DFT results

In diffusion along the Σ11 [11̄0] symmetric tilt boundary with a (113) boundary plane in fcc Rh by GGA-PBEsol (remark: the same calculation in r2SCAN missed its lab check) -> [11̄0] diffusion activation energy, migration plus any defect formation 2.68 eV, [332̄] diffusion activation energy, migration plus any defect formation 3.47 eV, activation energy difference relative to bulk diffusion, along the easiest direction -1.08 eV, Q_gb,min − Q_bulk + E_seg -1.46 eV
Mn diffusion within the Σ5 symmetric tilt grain boundary with (310) boundary plane and [001] tilt axis in fcc Ir by RPBE (remark: the same calculation in r2SCAN missed its lab check) -> [13̄0] diffusion activation energy, migration plus any defect formation 2.02 eV
N diffusion along the coincidence interface of Ru(0001) with Ti(0001), domain matching at 16:13 surface unit cells, 13.9° twist, Ti carrying strains of 2.2% and 2.2% by r²SCAN (remark: this method missed its lab check; an idealized interface; the defect probably lies lower away from the interface) -> [21̄1̄0] diffusion activation energy, migration plus any defect formation 0.44 eV, [011̄0] diffusion activation energy, migration plus any defect formation 0.44 eV, activation energy difference relative to bulk diffusion, along the easiest direction -0.56 eV, Q_gb,min − Q_bulk + E_seg -4.48 eV
diffusion of Si along the (112̄4)[11̄00] symmetric tilt GB in hcp Ru by r²SCAN (remark: this method missed its lab check) -> [11̄00] diffusion activation energy, migration plus any defect formation 2.69 eV, [224̄3̄] diffusion activation energy, migration plus any defect formation 2.22 eV, activation energy difference relative to bulk diffusion, along the easiest direction -2.10 eV, Q_gb,min − Q_bulk + E_seg -3.27 eV
migration of Pd along a Σ3 [11̄0](111) symmetric tilt grain boundary in fcc-Cu by RPBE (remark: the same calculation in r2SCAN missed its lab check) -> [11̄0] diffusion activation energy, migration plus any defect formation 1.77 eV, [112̄] diffusion activation energy, migration plus any defect formation 1.77 eV, activation energy difference relative to bulk diffusion, along the easiest direction -0.06 eV, Q_gb,min − Q_bulk + E_seg -0.05 eV
Si self-diffusion along the Σ3 (111)[1-10] symmetric tilt grain boundary in diamond-cubic Si, charge state 0 by GGA-PBEsol (remark: not checked against measurements; a filled level lies in the conduction band, so the defect's own charge may not be the cell's) -> [11̄0] diffusion activation energy, migration plus any defect formation 3.03 eV, [112̄] diffusion activation energy, migration plus any defect formation 3.03 eV
Al diffusion along the coincidence interface of Ru(0001) with Ti-terminated TiN(111), matched at 16:13 surface cells, rotated by 13.9°, TiN strained by 0.3% and 0.3% by r²SCAN (remark: this method missed its lab check; an idealized interface) -> [21̄1̄0] diffusion activation energy, migration plus any defect formation 3.70 eV, [011̄0] diffusion activation energy, migration plus any defect formation 3.70 eV, activation energy difference relative to bulk diffusion, along the easiest direction -1.05 eV, Q_gb,min − Q_bulk + E_seg -1.33 eV
Mg diffusing along the Cu(111)/TiN(111) CSL interface (N termination), 4:3 lattice match, 30° rotation, strains of -2.4% and -2.4% in TiN by RPBE (remark: the same calculation in r2SCAN missed its lab check; an idealized interface) -> [1̄01] diffusion activation energy, migration plus any defect formation 0.82 eV, [12̄1] diffusion activation energy, migration plus any defect formation 0.82 eV, activation energy difference relative to bulk diffusion, along the easiest direction -0.72 eV, Q_gb,min − Q_bulk + E_seg -1.98 eV